{"formula": "TaWGe", "sg": "No. 157", "case": "point defect Zr_Ta, site fraction 1/9", "xc": "r²SCAN+SOC", "ΔE_sub [eV]": -0.75}
{"formula": "Mo5RuIrAl", "sg": "No. 25", "case": "point defect V_Mo^0 (site 1 of 3), 32 atoms/cell", "xc": "r²SCAN+SOC", "D(E) averaged from about 0.4 eV below to about 0.4 eV above EF [states/eV per atom]": 0.725}
{"formula": "NbVP8", "sg": "C2", "xc": "PET-OMAD-S (machine-learned potential)", "E_form [eV/atom]": -0.42}
{"formula": "Y2NiZn(110)", "sg": "No. 123", "case": "7.2 Å thick", "xc": "r²SCAN", "surface energy σ [J/m²]": 1.21}
{"formula": "Mg2ZnSSe2(100)", "sg": "No. 36", "case": "12.3 Å thick", "xc": "r²SCAN", "surface energy σ [J/m²]": 0.54}
{"formula": "Cd2OS", "sg": "No. 156", "xc": "B3LYP", "theoretical largest Eg near the Fermi energy [eV]": 0.895, "theoretical energy of the lowest unoccupied state relative to the highest occupied state [eV]": 0.895}
{"formula": "cesium hexachloroniobate(V) (CsNbCl6)", "sg": "No. 166", "case": "point defect Zr_Nb, site fraction 1/4", "xc": "r²SCAN", "theoretical largest Eg near the Fermi energy [eV]": 2.286, "theoretical energy of the lowest unoccupied state relative to the highest occupied state [eV]": 0.000}
{"formula": "Hf2Zr3S7Se3", "sg": "No. 8", "xc": "MS0", "theoretical smallest direct gap [eV]": 1.092}
{"formula": "MgZrPtAg", "sg": "F-43m", "case": "Ti substituting for Zr, 1 in 8", "xc": "PET-OMat-S (machine-learned potential)", "ΔE_sub [eV]": 0.41}
{"formula": "RuRh3Co2(11-20)", "sg": "No. 156", "case": "6.6 Å thick", "xc": "r²SCAN", "D(E) averaged from about 0.2 eV below to about 0.2 eV above EF [states/eV per atom]": 1.184, "spin polarisation of the electronic states near the Fermi level [%]": -9.53, "highest spin moment of any atom [Bohr magnetons]": 2.207}
{"formula": "ordered Cd0.6Zn0.4S(100)", "sg": "No. 5", "case": "4.5 Å thick", "xc": "r²SCAN", "IP [eV]": 6.39}
{"formula": "La3SmN4", "sg": "Pm-3m", "xc": "HSE", "remark": "doubtful: the run may have ended in a false, metastable or unconverged electronic or spin state", "bulk modulus B0 [GPa]": 112}